Calculated properties

Q: What does DD-PBE0 give for Cl occupying the oxygen site in amorphous 2:1:2 In-Ga-Zn oxide (at the oxygen site bound to zinc at 2.03 and 2.08 Å and to indium at 2.11 and 2.25 Å prior to defect formation) (remark: a learned potential made the glass; not checked against measurements; one site in one model; includes a lasting rearrangement of the glass)?
A: The O-vacancy filling reaction energy vs. ½Cl2 (q_empty = 0, q_filled = +1, EF at CBM, favorable below zero) is -2.56 eV and the O-vacancy filling reaction energy vs. ½Cl2 (q_empty = +2, q_filled = +1, EF at CBM, favorable below zero) is -2.57 eV.

Task: estimate the HSE06 (relaxed in HSE06) result for N occupying the oxygen site in amorphous 3:1:1 In-Ga-Zn oxide (fourfold oxygen site, bonds of 1.96, 2.06 and 2.14 Å to Zn and 2.08 Å to In before defect formation) (remark: a learned potential made the glass; not checked against measurements, and a related check on crystals missed; one site in one model).
Answer: O-vacancy filling reaction energy vs. ½N2 (q_empty = 0, q_filled = -1, EF at CBM, favorable below zero) 1.25 eV and O-vacancy filling reaction energy vs. ½N2 (q_empty = +2, q_filled = -1, EF at CBM, favorable below zero) 1.27 eV

Task: estimate the HSE06 (relaxed in HSE06) result for a single Cl-for-O substitution in an amorphous InGaZnO4 model obtained by cooling at 3 K ps⁻¹ (O site, original bond lengths 1.98 Å (Zn) and 2.15, 2.17, 2.19 Å (In)) (remark: a learned potential made the glass; not checked against measurements; one site in one model).
Answer: O-vacancy filling reaction energy vs. ½Cl2 (q_empty = 0, q_filled = +1, EF at CBM, favorable below zero) -1.80 eV and O-vacancy filling reaction energy vs. ½Cl2 (q_empty = +2, q_filled = +1, EF at CBM, favorable below zero) -1.29 eV

Q: What does r2SCAN give for F on O's site in amorphous In-Ga-Zn oxide (In:Ga:Zn = 4:1:1) (at an O site originally bonded to Ga at 1.82 Å, In at 2.11 Å, In at 2.17 Å) (remark: a learned potential made the glass; not checked against measurements; one site in one model)?
A: The O-vacancy filling reaction energy vs. ½F2 (q_empty = 0, q_filled = +1, EF at CBM, favorable below zero) is -5.24 eV and the O-vacancy filling reaction energy vs. ½F2 (q_empty = +2, q_filled = +1, EF at CBM, favorable below zero) is -3.96 eV.

Q: What does r2SCAN give for F on O's site in amorphous In-Ga-Zn oxide (In:Ga:Zn = 2:1:3) (at an O site originally bonded to In at 2.05 Å, Zn at 2.16 Å, In at 2.28 Å, In at 2.29 Å) (remark: a learned potential made the glass; not checked against measurements; one site in one model)?
A: The O-vacancy filling reaction energy vs. ½F2 (q_empty = 0, q_filled = +1, EF at CBM, favorable below zero) is -4.73 eV and the O-vacancy filling reaction energy vs. ½F2 (q_empty = +2, q_filled = +1, EF at CBM, favorable below zero) is -3.77 eV.

Task: estimate the HISS result for Cl on O's site in amorphous In-Zn oxide (In:Zn = 2:1) (at an O site originally bonded to In at 2.07 Å, In at 2.15 Å, In at 2.23 Å, In at 2.52 Å) (remark: a learned potential made the glass; not checked against measurements; one site in one model; includes a lasting rearrangement of the glass).
Answer: O-vacancy filling reaction energy vs. ½Cl2 (q_empty = 0, q_filled = +1, EF at CBM, favorable below zero) -1.64 eV and O-vacancy filling reaction energy vs. ½Cl2 (q_empty = +2, q_filled = +1, EF at CBM, favorable below zero) -2.71 eV

Task: estimate the HISS result for N occupying the oxygen site in amorphous 2:1:1 In-Ga-Zn oxide (where the host O atom was bonded to Ga at 1.86 and 1.88 Å, to Zn at 2.10 Å and to In at 2.14 Å) (remark: a learned potential made the glass; not checked against measurements, and a related check on crystals missed; one site in one model).
Answer: O-vacancy filling reaction energy vs. ½N2 (q_empty = 0, q_filled = -1, EF at CBM, favorable below zero) -1.32 eV and O-vacancy filling reaction energy vs. ½N2 (q_empty = +2, q_filled = -1, EF at CBM, favorable below zero) -2.26 eV

Q: What does HISS give for F on O's site in amorphous In-Ga-Zn oxide (In:Ga:Zn = 1:4:1) (at an O site originally bonded to Ga at 1.81 Å, Ga at 1.93 Å, Ga at 1.94 Å) (remark: a learned potential made the glass; not checked against measurements; one site in one model)?
A: The O-vacancy filling reaction energy vs. ½F2 (q_empty = 0, q_filled = +1, EF at CBM, favorable below zero) is -4.41 eV and the O-vacancy filling reaction energy vs. ½F2 (q_empty = +2, q_filled = +1, EF at CBM, favorable below zero) is -6.07 eV.

Task: estimate the HSE06 (relaxed in HSE06) result for Cl occupying the oxygen site in amorphous 3:2:1 In-Ga-Zn oxide (first coordination shell of the O site before defect formation: Ga 1.88 Å, Zn 1.98 Å, In 2.36 Å, In 2.58 Å) (remark: a learned potential made the glass; not checked against measurements; one site in one model).
Answer: O-vacancy filling reaction energy vs. ½Cl2 (q_empty = 0, q_filled = +1, EF at CBM, favorable below zero) -2.75 eV and O-vacancy filling reaction energy vs. ½Cl2 (q_empty = +2, q_filled = +1, EF at CBM, favorable below zero) -2.83 eV

Task: estimate the DD-PBE0 result for N occupying the oxygen site in amorphous 1:2:1 In-Ga-Zn oxide (where the host O had bonds of 1.84 Å to Ga, 1.92 Å to Zn and 2.10 Å to In) (remark: a learned potential made the glass; not checked against measurements, and a related check on crystals missed; one site in one model; includes a lasting rearrangement of the glass).
Answer: O-vacancy filling reaction energy vs. ½N2 (q_empty = 0, q_filled = -1, EF at CBM, favorable below zero) -0.52 eV and O-vacancy filling reaction energy vs. ½N2 (q_empty = +2, q_filled = -1, EF at CBM, favorable below zero) -1.42 eV

Task: estimate the DD-PBE0 result for Cl_O in amorphous In-Ga oxide (In:Ga = 3:1) (at an O site with original In–O bond lengths of 2.06, 2.07 and 2.10 Å) (remark: a learned potential made the glass; not checked against measurements; one site in one model).
Answer: O-vacancy filling reaction energy vs. ½Cl2 (q_empty = 0, q_filled = +1, EF at CBM, favorable below zero) -1.57 eV and O-vacancy filling reaction energy vs. ½Cl2 (q_empty = +2, q_filled = +1, EF at CBM, favorable below zero) -1.54 eV

Q: What does DD-PBE0 give for Cl_O in amorphous Ga-Zn oxide (Ga:Zn = 1:5) (mean of the values at the individual sites) (remark: a learned potential made the glass; not checked against measurements)?
A: The O-vacancy filling reaction energy vs. ½Cl2 (q_empty = 0, q_filled = +1, EF at CBM, favorable below zero) is -1.12 eV and the O-vacancy filling reaction energy vs. ½Cl2 (q_empty = +2, q_filled = +1, EF at CBM, favorable below zero) is -2.98 eV.

Q: What does HSE06 give for Cl_O in amorphous Ga-Zn oxide (Ga:Zn = 1:1) (at the oxygen site bound to gallium at 1.92 and 1.96 Å and to zinc at 2.00 and 2.21 Å prior to defect formation) (remark: a learned potential made the glass; not checked against measurements; one site in one model)?
A: The O-vacancy filling reaction energy vs. ½Cl2 (q_empty = 0, q_filled = +1, EF at CBM, favorable below zero) is -2.41 eV and the O-vacancy filling reaction energy vs. ½Cl2 (q_empty = +2, q_filled = +1, EF at CBM, favorable below zero) is -3.28 eV.

Task: estimate the HSE06 result for Cl_O in amorphous In-Ga oxide (In:Ga = 1:2) (O site originally coordinated by Ga (1.83 Å) and two In (2.06 and 2.15 Å)) (remark: a learned potential made the glass; not checked against measurements; one site in one model).
Answer: O-vacancy filling reaction energy vs. ½Cl2 (q_empty = 0, q_filled = +1, EF at CBM, favorable below zero) -0.94 eV and O-vacancy filling reaction energy vs. ½Cl2 (q_empty = +2, q_filled = +1, EF at CBM, favorable below zero) -1.30 eV

Task: estimate the HISS result for N_O in amorphous Ga-Zn oxide (Ga:Zn = 5:1) (O site originally coordinated by two Ga at 1.84 and 1.86 Å and one Zn at 2.03 Å) (remark: a learned potential made the glass; not checked against measurements, and a related check on crystals missed; one site in one model).
Answer: O-vacancy filling reaction energy vs. ½N2 (q_empty = 0, q_filled = -1, EF at CBM, favorable below zero) -1.30 eV and O-vacancy filling reaction energy vs. ½N2 (q_empty = +2, q_filled = -1, EF at CBM, favorable below zero) -3.80 eV

Task: estimate the DD-PBE0 result for N_O in a-Ga2O3 (mean of the values at the individual sites) (remark: a learned potential made the glass; not checked against measurements, and a related check on crystals missed).
Answer: O-vacancy filling reaction energy vs. ½N2 (q_empty = 0, q_filled = -1, EF at CBM, favorable below zero) -1.38 eV and O-vacancy filling reaction energy vs. ½N2 (q_empty = +2, q_filled = -1, EF at CBM, favorable below zero) -4.05 eV

Q: What does HSE06 (relaxed in HSE06) give for N on O's site in amorphous In-Zn oxide (In:Zn = 5:1) (at an O site originally bonded to In at 2.04 Å, In at 2.11 Å, In at 2.15 Å) (remark: a learned potential made the glass; not checked against measurements, and a related check on crystals missed; one site in one model)?
A: The O-vacancy filling reaction energy vs. ½N2 (q_empty = 0, q_filled = -1, EF at CBM, favorable below zero) is 1.18 eV and the O-vacancy filling reaction energy vs. ½N2 (q_empty = +2, q_filled = -1, EF at CBM, favorable below zero) is 1.68 eV.

Q: What does HISS give for N_O in a-In2O3 (O site originally coordinated by four In atoms at 2.06, 2.13, 2.21 and 2.44 Å) (remark: a learned potential made the glass; not checked against measurements, and a related check on crystals missed; one site in one model)?
A: The O-vacancy filling reaction energy vs. ½N2 (q_empty = 0, q_filled = -1, EF at CBM, favorable below zero) is 0.44 eV.

Q: What does HISS give for Cl_O in amorphous In-Ga oxide (In:Ga = 2:1) (at the oxygen site bound to gallium at 1.87 and 1.89 Å and to indium at 2.41 and 2.47 Å prior to defect formation) (remark: a learned potential made the glass; not checked against measurements; one site in one model)?
A: The O-vacancy filling reaction energy vs. ½Cl2 (q_empty = 0, q_filled = +1, EF at CBM, favorable below zero) is -2.01 eV and the O-vacancy filling reaction energy vs. ½Cl2 (q_empty = +2, q_filled = +1, EF at CBM, favorable below zero) is -2.16 eV.

Task: estimate the r2SCAN result for Cl on O's site in amorphous In-Ga-Zn oxide (In:Ga:Zn = 5:1:6) (at an O site originally bonded to Zn at 1.90 Å, Zn at 1.93 Å, In at 2.09 Å) (remark: a learned potential made the glass; not checked against measurements; one site in one model; includes a lasting rearrangement of the glass).
Answer: O-vacancy filling reaction energy vs. ½Cl2 (q_empty = 0, q_filled = +1, EF at CBM, favorable below zero) -2.56 eV and O-vacancy filling reaction energy vs. ½Cl2 (q_empty = +2, q_filled = +1, EF at CBM, favorable below zero) -1.89 eV

Task: estimate the HSE06 result for N_O in amorphous In-Ga oxide (In:Ga = 1:5) (at an O site with original Ga–O bond lengths of 1.85, 1.90 and 1.91 Å) (remark: a learned potential made the glass; not checked against measurements, and a related check on crystals missed; one site in one model).
Answer: O-vacancy filling reaction energy vs. ½N2 (q_empty = 0, q_filled = -1, EF at CBM, favorable below zero) -1.87 eV and O-vacancy filling reaction energy vs. ½N2 (q_empty = +2, q_filled = -1, EF at CBM, favorable below zero) -2.41 eV

Task: estimate the HSE06 result for Cl on O's site in amorphous In-Ga-Zn oxide (In:Ga:Zn = 4:2:3) (at an O site originally bonded to Ga at 1.82 Å, Zn at 1.97 Å, Zn at 2.02 Å, In at 2.26 Å) (remark: a learned potential made the glass; not checked against measurements; one site in one model; includes a lasting rearrangement of the glass).
Answer: O-vacancy filling reaction energy vs. ½Cl2 (q_empty = 0, q_filled = +1, EF at CBM, favorable below zero) -1.72 eV and O-vacancy filling reaction energy vs. ½Cl2 (q_empty = +2, q_filled = +1, EF at CBM, favorable below zero) -1.24 eV

Q: What does HSE06 give for N_O in amorphous In-Ga oxide (In:Ga = 1:1) (O site originally coordinated by two Ga at 1.84 and 1.85 Å and one In at 2.18 Å) (remark: a learned potential made the glass; not checked against measurements, and a related check on crystals missed; one site in one model)?
A: The O-vacancy filling reaction energy vs. ½N2 (q_empty = 0, q_filled = -1, EF at CBM, favorable below zero) is -0.12 eV and the O-vacancy filling reaction energy vs. ½N2 (q_empty = +2, q_filled = -1, EF at CBM, favorable below zero) is -0.84 eV.

Q: What does r2SCAN give for F_O in amorphous Ga-Zn oxide (Ga:Zn = 1:2) (O site originally coordinated by four Zn atoms at 1.95, 1.97, 2.00 and 2.02 Å) (remark: a learned potential made the glass; not checked against measurements; one site in one model)?
A: The O-vacancy filling reaction energy vs. ½F2 (q_empty = 0, q_filled = +1, EF at CBM, favorable below zero) is -4.79 eV and the O-vacancy filling reaction energy vs. ½F2 (q_empty = +2, q_filled = +1, EF at CBM, favorable below zero) is -4.75 eV.